Simulation summary

[r²SCAN] CaGeAs2O8 (C2/m): electron band mass = 0.45 m_e
[HLE17] InSrPbSbO6 (F-43m): electron band mass = 0.26 m_e
[PBEsol] BaBF5 (Pmn21): electron band mass = 0.57 m_e
[HSE06+D3(BJ)] C4H10N2S4 (P21/c): electron band mass = 1.23 m_e
[HSE06] Zr2SnSrO6 (R3), under 16 GPa pressure: electron band mass = 0.65 m_e
[vdW-DF] In4Ga2Se5S (P3m1): electron band mass = 0.13 m_e
[MS2] Ga3Se2S (P3m1), +1.5% biaxial strain in the (0001) plane: electron band mass = 0.21 m_e
[rev-vdW-DF2] Bi2CdS4 (R-3m), uniaxially strained by -0.75% along [1-100]: electron band mass = 0.20 m_e
[TPSS] ordered Si0.375Ge0.625O2 (P1): electron band mass = 0.45 m_e
[LDA] MgSr2I6 (C2/m): electron band mass = 0.34 m_e
[HSE06] BiInCs2Br6 (Fm-3m): electron band mass = 0.19 m_e
[PBEsol] AlGa2P3 (Cm) (remark: doubtful): electron band mass = 0.33 m_e
[r²SCAN] silver orthothioarsenite (R3c) (remark: doubtful): electron band mass = 0.47 m_e
[EV93] Be4MgSSe4 (R3m), +3% biaxial strain parallel to (10-10), zero out-of-plane strain: electron band mass = 0.44 m_e
[optB88-vdW] Mg3Cd2S3Se2 (Imm2), biaxial ε_∥ = -1.6%, (010) plane: electron band mass = 0.19 m_e
[PBEsol] ordered Cs0.75Rb0.25Cl (Im-3m): electron band mass = 0.38 m_e
[PBEsol+D3(BJ)] LiCdSeH (R-3m), on the lattice of LiZnSeH (remark: doubtful: it relaxed to a cell whose proportions differ from the given one's by over 8%): electron band mass = 0.36 m_e
[r²SCAN] SbPTe2S4 (P1), keeping the AsPTe2S4 lattice (remark: doubtful): electron band mass = 0.36 m_e
[rVV10] C7H3ClN2O2 (P-1) (remark: doubtful): electron band mass = 7.43 m_e
[AM05] YGaN2 (P3m1): electron band mass = 0.21 m_e
[mBEEF] Cd3HgZnS5 (R3m): electron band mass = 0.15 m_e
[MVS] RhKSe2 (R-3m), uniaxially strained by +1% along [0001]: electron band mass = 0.37 m_e
[PBEsol] SrPb4Te5 (R-3m), biaxial ε_∥ = +1.6%, (0001) plane: electron band mass = 0.16 m_e
[SCAN+rVV10] Rh4Sb4SeS3 (R3), +3% biaxial strain in the (0001) plane (remark: doubtful): electron band mass = 2.20 m_e